Computed values

At the GGA-PBEsol level, Ge₂S₂TeZn (space group P3m1, no. 156) (lattice fixed to that of Ge₂SnS₂Te) shows a mean distance to the closest neighbouring atom of 2.572 Å and a ⟨d⟩ from the Zn site to its 3 NNs of 2.365 Å.